Calculated properties

formula  space group  system  theory  zero-phonon line (ZPL) for hole capture at q = 0 [eV]  reorganisation energy λ for hole capture by a centre of charge 0 [eV]  average phonon energy ⟨ħω⟩ for hole trapping at a defect of charge 0 [meV]  lower bound on the HR factor for hole capture at charge 0  classical barrier for nonradiative hole capture in charge state 0 [eV]  free-to-bound emission linewidth at 300 K (hole capture in charge state 0) [eV]
2H-MoTe₂  P6₃/mmc  point defect Re_Mo  r²SCAN+rVV10 with HSE06 band edges  0.91  0.22  14  15.2  0.55  0.25